Calculated properties

Calculations on Mg2Pd2Si (C2/c) with r²SCAN yield a field gradient Vzz (Mg) of 1.13 ×10²¹ V/m², a field gradient's asymmetry (Mg) of 0.95, a quadrupole coupling size (Mg) of 5.41 MHz, a highest NQR line (Mg) of 1.44 MHz, a field gradient Vzz (Pd) of -11.5 ×10²¹ V/m² and a field gradient's asymmetry (Pd) of 0.42.
With r²SCAN, we obtain for Ti2MnAl (P4/mmm) a field gradient Vzz (Ti) of 0.39 ×10²¹ V/m², a field gradient's asymmetry (Ti) of 0.00, a quadrupole coupling size (Ti) of 2.30 MHz, a highest NQR line (Ti) of 0.493 MHz, a field gradient Vzz (Mn) of 1.94 ×10²¹ V/m² and a field gradient's asymmetry (Mn) of 0.00.
With r²SCAN, we obtain for Ca2LaSbN (P4/mmm) a field gradient Vzz (N) of -2.91 ×10²¹ V/m², a field gradient's asymmetry (N) of 0.00, a quadrupole coupling size (N) of 1.44 MHz and a highest NQR line (N) of 1.08 MHz.
With r²SCAN+rVV10, we obtain for SbCl3F2 (I4) a field gradient Vzz (Sb) of -13.7 ×10²¹ V/m², a field gradient's asymmetry (Sb) of 0.93, a quadrupole coupling size (Sb) of 179 MHz and a highest NQR line (Sb) of 48.0 MHz.
Calculations on RhPd5Zn6 (Cmmm) with r²SCAN yield a field gradient Vzz (Rh) of 2.26 ×10²¹ V/m² and a field gradient's asymmetry (Rh) of 0.60.
With r²SCAN+U, we obtain for AgCoAsO4 (I-4) a field gradient Vzz (Ag) of 7.57 ×10²¹ V/m², a field gradient's asymmetry (Ag) of 0.00, a field gradient Vzz (Co) of 3.98 ×10²¹ V/m², a field gradient's asymmetry (Co) of 0.00, a quadrupole coupling size (Co) of 40.4 MHz and a highest NQR line (Co) of 8.66 MHz.
With r²SCAN, we obtain for DyPd2Ge2 (I4/mmm) a field gradient Vzz (Pd) of 1.87 ×10²¹ V/m², a field gradient's asymmetry (Pd) of 0.00, a quadrupole coupling size (Pd) of 29.8 MHz, a highest NQR line (Pd) of 8.94 MHz, a field gradient Vzz (Ge) of 4.28 ×10²¹ V/m² and a field gradient's asymmetry (Ge) of 0.00.
Calculations on TmAgSi (P-62m) with r²SCAN yield a field gradient Vzz (Ag) of -1.74 ×10²¹ V/m² and a field gradient's asymmetry (Ag) of 0.09.